Relaxed structures from a DFT study of Zn on Hf's site near the interface of amorphous HfO2 on amorphous InGaZnO4

They can include metastable forms and reference structures, such as a clean host or a free molecule. Learned potentials proposed many of the starting structures, and made any amorphous part.

A periodic cell (Ga40Hf79In40O320Zn41), relaxed in HSE06:
520
Lattice="11 11 0 -11 11 0 0 0 26.3517" pbc="T T T"
O 7.925 12.043 0.04
O -3.101 12.071 0.035
O -4.945 8.4 0.116
O 6.075 8.446 0.119
In 1.724 9.326 0.236
In -9.266 9.379 0.195
O 4.376 16.732 0.43
O 4.405 5.808 0.467
O 5.175 11.123 0.481
O -7.557 8.321 0.618
O -5.561 11.066 0.649
Ga 0.964 4.272 0.66
O 3.454 8.325 0.667
Ga 0.893 15.34 0.717
In -1.406 2.138 0.858
O -0.55 5.572 0.864
In -1.516 13.188 0.888
O -0.596 16.626 0.892
Zn -5.79 13.001 0.957
Zn 5.232 13.057 1.003
O 0.233 7.954 1.096
O 0.221 18.996 1.105
O -3.29 9.757 1.531
O 7.695 9.791 1.513
Zn -3.98 7.531 1.596
Zn 7.016 7.594 1.647
O -3.774 5.43 1.672
O -3.783 16.504 1.706
In -1.274 9.527 1.848
In -6.167 9.558 1.847
In 4.833 9.608 1.824
O 0.745 10.294 1.847
O 1.909 5.355 1.903
O -10.226 10.302 1.863
In -9.06 12.035 1.908
In 1.879 12.043 1.931
In -1.258 20.566 1.877
O 0.837 2.845 1.981
Zn -3.799 11.563 2.037
Zn 7.295 11.612 2.044
O 0.824 13.879 2.014
O 1.865 16.394 1.961
Ga -1.956 5.486 2.198
In 3.654 6.65 2.243
O -7.305 13.156 2.221
O 3.656 13.152 2.206
In 3.653 17.615 2.173
O -2.167 7.424 2.305
O -4.373 13.454 2.329
Ga -1.97 16.549 2.259
O -2.174 18.49 2.344
Ga 0.674 6.715 2.405
O 6.63 13.437 2.354
Ga 0.675 17.788 2.448
O -1.727 3.643 2.608
O 9.287 11.874 2.633
O -1.743 14.708 2.638
O -1.782 11.945 2.683
O -5.629 7.742 2.774
O 5.37 7.802 2.799
O 3.191 10.443 2.841
Zn -4.822 15.239 2.799
Zn 2.983 3.789 2.886
O -7.774 10.453 2.855
Zn 2.948 14.788 2.893
Zn 6.197 15.241 2.864
O 1.976 7.803 3.102
O 2.017 18.838 3.1
O 4.531 4.92 3.448
O 5.871 10.871 3.384
O -5.121 10.843 3.464
O 4.514 15.901 3.456
O -0.498 5.897 3.606
Ga -9.357 9.622 3.573
Ga 1.6 9.597 3.568
O -0.499 16.954 3.64
Zn -6.723 11.941 3.73
Zn 4.235 11.936 3.712
In 0.137 3.827 3.77
Zn -2.876 13.457 3.781
Zn 8.159 13.471 3.818
In 0.114 14.862 3.801
O -0.665 9.297 3.915
O -0.659 20.31 3.939
O -9.761 11.625 4.108
O 1.215 11.609 4.095
O -3.318 5.978 4.529
In -1.858 7.585 4.498
In -1.854 18.62 4.537
O 2.023 4.04 4.565
In -0.813 11.393 4.585
In 10.213 11.388 4.593
O 2.008 15.037 4.587
O -3.304 17.004 4.554
In -5.187 7.176 4.735
In 5.823 7.188 4.749
Ga 6.854 10.389 4.833
O 3.705 6.848 4.935
Ga -4.129 10.361 4.892
O -3.691 8.625 4.99
O 7.305 8.662 4.974
O 6.8 14.262 5.043
O 3.706 17.857 4.957
O -4.177 14.241 5.069
O -0.769 2.646 5.186
O 8.191 11.671 5.226
O -0.756 13.647 5.206
O -2.797 11.636 5.285
O -8.932 9.435 5.433
O 2.055 9.422 5.418
O -7.236 12.707 5.42
O 3.747 12.687 5.408
In 3.659 4.846 5.538
In 3.645 15.859 5.539
Ga -3.728 4.81 5.888
Ga -3.72 15.804 5.885
Ga -7.981 8.035 6.138
Ga 3.012 8.024 6.117
In -8.964 11.62 6.089
In 2.014 11.611 6.081
Zn -5.536 13.147 6.078
Zn 5.443 13.157 6.058
O -5.347 5.616 6.304
O 5.989 11.083 6.321
O -5.345 16.613 6.296
O -1.066 7.488 6.447
O -5.001 11.075 6.372
O -0.034 10.743 6.494
O -1.072 18.506 6.483
O -0.032 21.747 6.499
O -6.242 8.483 6.746
O 4.76 8.476 6.716
Zn 0.391 8.793 6.748
Zn 0.399 19.799 6.763
Ga -0.353 3.047 6.937
Ga -0.352 14.048 6.951
Ga -3.248 11.972 7.111
Ga 7.744 11.976 7.076
O 0.079 4.758 7.43
O -2.666 4.895 7.4
O 1.832 7.428 7.372
O 0.074 15.762 7.445
O -2.671 15.897 7.411
O 1.832 18.435 7.386
Ga -6.122 10.149 7.499
Ga 4.878 10.149 7.461
O 1.008 1.921 7.598
O 3.309 4.521 7.558
Ga -1.23 6.086 7.577
O 1.007 12.914 7.606
O 3.303 15.52 7.56
Ga -1.237 17.088 7.593
Zn -5.447 6.963 7.728
Zn 5.547 6.959 7.723
O -7.866 10.713 7.711
O 3.132 10.701 7.691
O -4.52 13.236 7.736
O 6.476 13.24 7.704
O -1.8 2.169 7.757
O -1.794 13.171 7.783
Zn 1.754 5.611 8.073
O -2.545 10.597 8.115
O 8.449 10.599 8.076
Zn 1.75 16.614 8.079
In -0.599 11.378 8.433
In 10.391 11.382 8.427
O -3.825 7.291 8.708
O 7.172 7.295 8.695
O 0.59 9.523 8.833
O 0.586 20.53 8.841
In -3.199 3.456 8.919
In -3.195 14.458 8.934
O 5.734 10.414 9.037
O -5.265 10.406 9.079
Zn 2.028 2.26 9.162
Ga 2.367 9.995 9.245
Zn 2.028 13.259 9.166
Ga 4.203 4.536 9.254
O 4.505 6.438 9.261
O -0.765 6.662 9.326
In -3.449 9.195 9.288
In 7.544 9.204 9.265
Ga -8.638 9.996 9.258
Ga 4.2 15.538 9.25
O 4.504 17.438 9.265
O -0.77 17.664 9.34
Zn 5.498 12.395 9.447
Zn -5.492 12.398 9.466
O -7.069 13.691 9.553
O 3.931 13.692 9.555
O -7.384 8.903 10.016
O 3.62 8.902 10.007
O -4.899 15.486 10.006
O 6.101 15.482 9.997
O 2.392 5.399 10.105
Ga -0.111 8.319 10.06
O 2.391 16.396 10.11
Ga -0.118 19.324 10.064
O -8.853 11.469 10.282
O 2.15 11.464 10.275
O -3.819 12.967 10.308
O 7.173 12.962 10.281
O -0.902 11.897 10.397
O 10.091 11.906 10.388
In 6.315 6.605 10.544
Ga 3.145 7.136 10.542
Ga 3.143 18.135 10.543
O -2.003 3.962 10.605
In -4.686 6.597 10.552
O -1.731 9.003 10.606
O -2.01 14.964 10.63
O -1.741 20.018 10.595
Ga -1.393 5.689 10.78
Ga -1.396 16.691 10.793
O 1.349 2.756 10.943
O 1.349 13.752 10.948
O 1.376 7.893 11.071
O -4.528 8.771 11.104
O 6.467 8.781 11.084
Ga -6.095 9.849 11.098
Ga 4.898 9.846 11.097
O 1.371 18.891 11.072
O -5.975 11.677 11.313
O 5.023 11.673 11.298
In -2.658 11.691 11.384
In 8.329 11.687 11.364
Ga 1.691 4.412 11.623
O -2.842 6.426 11.617
Zn -10.36 11.611 11.553
Zn 0.646 11.604 11.56
In 3.372 12.848 11.573
In -7.628 12.851 11.57
Ga 1.686 15.41 11.627
O -2.847 17.437 11.617
Zn -4.221 14.372 11.705
Zn 6.771 14.367 11.688
O -0.016 5.209 11.9
O -6.47 6.734 11.876
O 4.534 6.736 11.873
O -0.017 16.212 11.909
O 3.469 3.922 12.157
O 3.456 14.916 12.172
In -1.145 3.251 12.469
In -2.436 8.445 12.537
In -1.142 14.255 12.49
In -2.44 19.452 12.529
O 0.283 9.956 12.58
O 0.279 20.953 12.565
O -6.778 9.422 12.781
O 4.217 9.424 12.777
Ga 4.449 5.227 12.887
O -3.079 13.179 12.916
O 7.923 13.181 12.888
Ga 4.443 16.223 12.888
Ga 1.03 8.324 12.953
O -2.892 10.514 13.02
O 8.085 10.517 13.001
Ga 1.025 19.319 12.952
O 6.166 15.533 13.146
O -0.241 1.57 13.184
O -0.251 12.562 13.188
O -4.83 15.534 13.165
O -8.38 12.032 13.316
O 2.612 12.024 13.315
O 1.993 6.703 13.446
O -0.631 7.483 13.35
O 1.985 17.694 13.449
O -0.638 18.484 13.351
Zn -5.494 8.258 13.479
Zn 5.506 8.268 13.481
O 1.146 3.917 13.593
O 1.118 14.909 13.602
Zn -3.259 5.803 13.711
Zn -3.263 16.816 13.726
O -3.788 7.642 13.836
O 7.213 7.652 13.834
Zn -0.766 10.727 13.946
Zn 10.25 10.727 13.938
O -1.622 4.614 13.988
O -1.637 15.621 13.999
Hf 0.213 5.731 14.124
Zn -7.765 10.326 14.125
Zn 3.242 10.325 14.133
Hf 0.206 16.732 14.132
Hf 1.407 2.123 14.463
Hf 1.397 13.111 14.467
Hf -3.592 11.994 14.64
Hf 7.406 11.984 14.616
O 4.241 5.521 14.714
O 1.825 8.856 14.742
O 4.242 16.522 14.715
O 1.822 19.848 14.738
O -5.372 13.27 15.095
O 5.637 13.268 15.067
Hf 2.971 7.147 15.26
O -6.302 8.203 15.322
O 4.699 8.216 15.314
Hf 2.966 18.14 15.26
O -2.062 10.903 15.406
O 8.94 10.897 15.379
Hf -5.346 15.25 15.402
Hf 5.659 15.246 15.394
O -10.364 11.32 15.502
O 0.634 11.315 15.523
O -3.663 5.198 15.663
O -4.944 10.844 15.711
O 6.068 10.837 15.697
O -2.589 13.368 15.748
O 8.416 13.367 15.714
O -3.675 16.217 15.69
O 1.633 5.677 15.82
O 2.849 13.614 15.838
O 1.628 16.674 15.83
O 0.079 2.794 15.935
O -0.808 6.015 15.909
O -8.145 13.602 15.859
O 0.071 13.784 15.944
O -0.813 17.017 15.921
O -7.712 10.746 16.034
O 3.323 10.741 16.041
Hf -1.825 4.277 16.189
Hf -1.829 15.279 16.204
Hf -6.512 12.246 16.524
Hf 4.5 12.262 16.506
Hf -1.02 1.162 16.562
Hf -1.021 12.154 16.603
Hf -9.701 9.747 16.703
Hf 1.29 9.737 16.706
Hf -5.173 9.04 16.754
Hf 5.83 9.046 16.757
O -3.497 8.039 16.944
O 7.5 8.04 16.935
O 2.389 7.864 17.131
O -0.211 8.258 17.139
O 2.405 18.867 17.139
O -0.198 19.261 17.13
O -5.636 15.337 17.338
O 5.378 15.295 17.329
Hf 0.589 6.408 17.441
Hf 1.748 3.342 17.488
Hf 1.742 14.35 17.473
Hf 0.581 17.408 17.454
O -0.123 4.344 17.649
O -0.144 15.33 17.66
O -0.542 10.598 17.835
O 10.465 10.609 17.8
O 5.081 7.426 17.895
O -2.697 4.636 17.958
O -5.903 7.454 17.953
O 5.836 12.47 18.011
O -5.149 12.554 18.012
O -2.708 15.614 17.969
Hf -1.971 8.756 18.137
Hf -4.251 17.133 18.124
Hf -1.961 19.759 18.128
Hf -4.252 6.116 18.169
O 3.46 13.281 18.243
O -1.665 1.988 18.296
O 2.242 10.264 18.341
O -1.693 12.946 18.345
O -7.528 13.286 18.278
O -5.984 10.021 18.394
O -8.772 10.243 18.365
O 2.093 5.151 18.545
O 5.086 9.933 18.489
O -3.071 10.41 18.526
O 7.95 10.406 18.541
O 2.084 16.143 18.544
O 1.03 1.967 18.658
O 1.023 12.981 18.653
Hf -7.495 8.511 18.99
Hf 3.53 8.521 18.981
Hf 5.215 14.194 19.125
Hf -5.808 14.294 19.144
O -2.874 7.186 19.215
O -2.869 18.184 19.193
Hf -1.175 3.783 19.301
O -0.415 6.134 19.331
Hf -1.19 14.742 19.314
O -0.426 17.12 19.323
Hf -4.717 11.346 19.626
Hf 9.665 11.415 19.631
O -5.161 5.262 19.696
O 1.663 7.774 19.681
Hf 6.308 11.25 19.727
Hf -1.378 11.366 19.688
Hf -8.443 11.829 19.693
Hf 2.548 11.848 19.668
O -5.17 16.334 19.689
O 1.633 18.769 19.673
O -1.025 19.986 19.946
O -1.041 9.015 19.975
O 6.831 13.463 20.141
O -4.202 13.545 20.156
O 4.546 12.248 20.345
Hf 1.381 5.767 20.372
O -6.455 12.268 20.435
Hf 1.37 16.756 20.374
O -2.37 4.764 20.544
O -2.377 15.747 20.548
O -6.85 7.465 20.622
O 4.265 7.629 20.632
O 2.975 9.931 20.602
O -10.496 11.172 20.603
O 0.5 11.176 20.62
O 0.424 4.031 20.706
O -8.033 9.92 20.665
O 0.407 15.006 20.706
O -1.328 2.21 20.76
O -1.342 13.159 20.806
O 4.164 14.775 20.772
O -6.901 14.928 20.762
Hf -1.743 6.665 20.932
O -5.255 9.694 20.945
O -3.01 11.101 20.927
O 8.108 11.16 20.909
Hf -1.753 17.647 20.906
Hf 0.808 9.125 21.027
Hf 0.766 20.116 21.035
O 5.99 9.916 21.415
O -8.728 12.989 21.358
O 2.272 12.978 21.381
Hf 4.669 5.804 21.565
Hf 4.683 16.616 21.58
Hf -3.447 3.475 21.719
O 0.169 7.048 21.741
O 0.144 17.995 21.736
Hf -3.495 14.54 21.765
Hf 0.38 2.218 21.855
O -3.102 7.812 21.867
Hf 0.378 13.2 21.868
O -3.091 18.807 21.851
O 2.556 5.965 21.98
O 2.515 16.85 22.002
Hf -6.851 8.927 22.216
Hf 4.182 9.245 22.234
O -4.455 5.142 22.274
O -5.214 10.282 22.29
Hf 4.128 13.299 22.318
Hf -6.9 13.503 22.312
O -4.521 16.212 22.282
Hf 7.896 9.765 22.37
Hf -3.029 9.753 22.471
O -0.931 20.512 22.54
O 2.084 8.705 22.591
O -0.931 9.556 22.594
O 2.071 19.609 22.578
O 4.062 11.222 22.836
O -4.912 13.442 22.849
O -1.998 5.637 22.868
O 6.171 13.387 22.859
O -2.074 16.609 22.873
O -5.887 7.276 23
O 5.082 7.404 23.061
O 4.175 15.253 23.208
O -2.295 2.888 23.274
O 4.103 4.307 23.259
O -2.4 13.893 23.325
O 0.562 0.77 23.398
O 0.437 3.355 23.497
Hf 1.547 6.985 23.456
O 0.597 11.806 23.463
O 0.344 14.36 23.52
Hf -3.754 17.729 23.539
Hf 1.517 17.897 23.453
Hf -3.719 6.675 23.557
O 8.503 11.074 23.993
O -7.788 12.709 23.96
O 7.225 8.757 24.094
O -2.504 11.036 24.053
O -3.719 8.685 24.15
Hf -1.245 4.373 24.341
O -6.988 9.252 24.328
O 3.238 13.08 24.277
Hf -0.617 21.378 24.348
Hf -0.611 10.414 24.426
Hf -1.335 15.377 24.363
O 3.963 9.289 24.491
O 0.127 6.008 24.58
O -4.941 11.335 24.627
O 6.124 11.319 24.592
Hf 7.289 13.014 24.599
O 0.078 16.989 24.597
O 2.979 6.4 24.721
Hf -3.865 13.033 24.652
O 2.987 17.355 24.678
Hf 1.321 1.915 24.944
O -5.108 5.862 24.884
O 5.883 5.883 24.89
O 0.635 8.62 24.881
Hf 4.125 11.257 24.88
O 0.619 19.604 24.874
Zn -6.852 11.156 25.006
Hf 1.196 13.055 25.005
Hf 4.066 4.496 25.244
Hf 4.026 15.409 25.185
O -2.483 6.284 25.27
Hf -6.406 7.508 25.285
Hf 4.601 7.508 25.331
O -2.522 17.357 25.267
O -2.698 3.577 25.634
O -5.474 14.091 25.705
O 5.585 14.075 25.71
O -2.767 14.619 25.679
Hf 7.306 10.028 25.769
Hf -3.775 10.054 25.788
O -0.146 0.725 25.88
O -0.167 3.27 25.9
O 2.374 3.6 25.918
Hf -0.828 7.255 25.853
O -1.671 9.216 25.903
O -0.201 11.806 25.933
Hf -0.826 18.271 25.865
O -1.701 20.218 25.863
O -0.254 14.336 25.951
O 2.267 14.711 25.97
O 2.379 11.381 26.125
Zn -4.053 4.88 26.202
O -8.562 11.407 26.173
Zn -3.99 16.012 26.222
